Simulation summary

formula & case & theory & remark & result \\
\hline
N_O+H near the a-SiO$_{2}$/a-InGaZnO$_{4}$ interface (model 2) & distance from interface 1 into the amorphous InGaZnO$_{4}$: 1.5 Å & HISS & one site in one model; the passivant doesn't stay bonded at the defect; a nearby site is lower; a lower state of another sort isn't counted; includes a wider rearrangement of the stack; an unsure charge correction; its depth differs with its charge; the same calculation in HSE06 missed its lab check & ε(+6/+5) − E$_{VBM}$, a-InGaZnO$_{4}$ 1.79 eV; ε(+6/0) − E$_{VBM}$, a-InGaZnO$_{4}$ 2.05 eV \\
N replacing O near the interface of an amorphous Al$_{2}$O$_{3}$ layer on amorphous InGaZnO$_{4}$ & at a depth of 0.6 Å in amorphous InGaZnO$_{4}$ from interface 2, with 1 Al, 1 Ga and 1 In nearest neighbors & r²SCAN & one site in one model; the glass itself may hold the carrier; not converged with the cell's size; the same calculation in HSE06 missed its lab check & ε(+1/0) − E$_{VBM}$, a-InGaZnO$_{4}$ 1.03 eV \\